{"compound": "ScIrGe", "space_group": "Pnma", "method": "r²SCAN", "⟨q_Bader⟩(Sc) [e]": 1.63, "⟨q_Bader⟩(Ir) [e]": -1.48, "⟨q_Bader⟩(Ge) [e]": -0.15}
{"compound": "C₁₂H₆O₄S₄", "space_group": "P2₁/c", "method": "r2SCAN+rVV10", "⟨q_Bader⟩(C) [e]": -0.12, "⟨q_Bader⟩(H) [e]": 0.13, "⟨q_Bader⟩(O) [e]": -1.36, "⟨q_Bader⟩(S) [e]": 1.53}